monoclinic Al7Cu24MgS32 in Cm by r2SCAN -> reflectance contrast between polarisations at 555 nm 1 points
monoclinic BiIPbTe2 in P21/m by HSE06+D3 -> enthalpy of formation -0.37 eV atom⁻¹
monoclinic O23Pb8Ti8 in Pm by r2SCAN+U -> enthalpy of formation -2.48 eV atom⁻¹
TmBN2 in R-3m by r2SCAN -> mass per unit volume 6.44 g/cm³, energy above the lowest-energy combination of other phases 96 meV atom⁻¹
tetragonal ordered In0.5Al0.5Sb in I-42d, temperature: 300, bands: hse06, carriers: electrons, doping: 19 by perturbation theory (r2SCAN) -> ε∞ (AMSET input) 12.0
β-nickel(II) niobate by HSE06, on the structure from r2SCAN+U, of the electrons alone, at long wavelengths -> refractive index n 2.252, birefringence δ 0.140
orthorhombic CsGaBr4 (cesium tetrabromogallate) in Pna21, (110) facet by r2SCAN -> surface formation energy 0.08 J/m²
monoclinic Lu2MoO6 in P2/c by r2SCAN+U -> mass per unit volume 8.43 g/cm³, energy above the lowest-energy combination of other phases -33 meV atom⁻¹
tetragonal ordered Mg0.2Cd0.8Te in I-4m2 by Boltzmann equation in r2SCAN+rVV10 -> highest-to-lowest directional ratio of lattice thermal conductivity κl at room temperature obtained by solving the BTE with r2SCAN force constants 1.25, smallest principal value of the lattice thermal conductivity tensor at room temperature from the Boltzmann transport equation with r²SCAN 3.02 W/m·K, mean relative phonon linewidth at room temperature (dispersion-corrected r2SCAN) 2.2 %, Tr(κL)/3 at room temperature from DFT (r2SCAN) and the Boltzmann transport equation 3.52 W/m·K
tetragonal Cu2DyGe2 in I4/mmm by r2SCAN -> 300 K resistivity of 8-nm-wide square nanowires calculated with the r²SCAN functional 36.2 micro-ohm cm
GaAl2As3 in Imm2 by r2SCAN -> mass per unit volume 4.22 g/cm³, energy above the lowest-energy combination of other phases 3 meV atom⁻¹, atomization energy per atom 3.67 eV atom⁻¹
orthorhombic AgF3Pb in Pnma, carriers: both by HSE06 -> valence band complexity factor Nv*K* from HSE06 1.0, assured hole complexity factor calculated with the HSE06 hybrid functional 1.0, minimum vertical separation between the two highest valence bands near the VBM (HSE06) 0.29 eV, HSE06 max(m*_DOS,e, m*_DOS,h) 1.01 mₑ